Task: estimate the HSE06 result for a nearest-neighbor V_{O}–V_{La} pair in hexagonal lanthana (charge -2, spin 1/2, on the O site with 4 La at a mean 2.39 Å, about Cs symmetry, nucleus: La with 6 O at 2.31 to 2.83 Å, with the most spin) (remark: the isotropic part lacks core polarization).
Answer: ¹³⁹La A-tensor principal component (smallest in magnitude) 353 MHz, principal ¹³⁹La hyperfine coupling of second-largest magnitude 359 MHz and eigenvalue of the ¹³⁹La hyperfine interaction tensor with the largest absolute value 382 MHz